* zinc oxide (ZnO), aluminum incorporated on the zinc sublattice, defect charge +1, concentration 1e20 cm⁻³, carrier-phonon scattering not included: HSE06 (partly with r²SCAN force constants) + T-matrix and Boltzmann transport (remark: the same calculation in r2SCAN missed its lab check on dopants that give free carriers; the longest shear waves are probably too slow) ⟨τph-def⁻¹⟩ at 0.5 THz (mass difference only) 0.0037 ns⁻¹, ⟨τph-def⁻¹⟩ at 1 THz (mass difference only) 0.053 ns⁻¹